First-principles data

TiSn3S8 (space group P2/m), sheet, 2 layers by HSE06+D3 => cleavage energy 0.24 J/m^2
ZrTi2Sn2S10 (space group No. 12), freestanding sheet, 1L by MACE-MPA-0+D3(BJ) (machine-learned potential) => cleavage energy 0.47 J/m^2
N2S3Cl2 (space group No. 4), freestanding sheet, 2L by r2SCAN+D4 => cleavage energy 0.26 J/m^2
CeH2P2O6 (space group P-3m1), sheet, 2 layers by r2SCAN+D4 => cleavage energy 0.25 J/m^2
HfTaS2Se2 (space group Cm), sheet, 1 layer by r2SCAN+D3(BJ) => cleavage energy 0.41 J/m^2
Zr3TaS8 (space group No. 166), freestanding sheet, 2L by rVV10 => cleavage energy 0.39 J/m^2
ZrBrCl (space group No. 11), freestanding sheet, 2L by r2SCAN+D3(BJ)-ATM => cleavage energy 0.22 J/m^2
ZrS2Br2 (space group No. 2), freestanding sheet, 4L by PET-OMAD-S+D3(BJ) (machine-learned potential) => cleavage energy 0.43 J/m^2
Bi2STeI2 (space group No. 6), freestanding sheet, 3L by r2SCAN+D3(BJ) => cleavage energy 0.24 J/m^2
Hf3SSe2Te3 (space group No. 146), freestanding sheet, 2L by BEEF-vdW => cleavage energy 0.21 J/m^2
CrPS4 (space group No. 12), freestanding sheet, 1L by rev-vdW-DF2 => cleavage energy 0.30 J/m^2
PbFI (space group No. 129), freestanding sheet, 1L by vdW-DF-cx => cleavage energy 0.33 J/m^2